Computed values

Task: estimate the r²SCAN+rVV10 result for an unsupported (110) nanosheet comprising 8 cationic layers of m-ZrO2 (P21/c) (each face losing 1 O per 39 Å² and gaining 2 Cl for every O lost) (remark: not checked against measurements).
Answer: mean bond length in cation layer 1 (counted from the surface, mean of both faces) 2.170 Å, mean bond length in cation layer 2 (counted from the surface, mean of both faces) 2.164 Å, mean bond length in cation layer 3 (counted from the surface, mean of both faces) 2.138 Å and mean bond length in cation layer 4 (counted from the surface, mean of both faces) 2.142 Å

Q: What does r²SCAN+rVV10 give for a Pca2_1 HfO2 (110) slab in vacuum (8 cation layers) (polar axis: c, biaxial strain: +3%, adsorbates: none) (remark: not checked against measurements)?
A: The mean bond length in cation layer 1 (counted from the surface, mean of both faces) is 2.066 Å, the mean bond length in cation layer 2 (counted from the surface, mean of both faces) is 2.143 Å, the mean bond length in cation layer 3 (counted from the surface, mean of both faces) is 2.142 Å and the mean bond length in cation layer 4 (counted from the surface, mean of both faces) is 2.149 Å.

Q: What does r²SCAN+rVV10 give for a slab model of the tetragonal Hf0.5Zr0.5O2 (110) surface (P42/nmc, free-standing, 6 cation layers) (indexed on a 3.6 × 3.6 × 5.2 Å cell, Hf and Zr in alternate planes, at +3% biaxial strain, bare, held to its symmetry) (remark: not checked against measurements; keeps its phase only while its symmetry is held)?
A: The mean bond length in cation layer 1 (counted from the surface, mean of both faces) is 2.103 Å, the mean bond length in cation layer 2 (counted from the surface, mean of both faces) is 2.153 Å and the mean bond length in cation layer 3 (counted from the surface, mean of both faces) is 2.145 Å.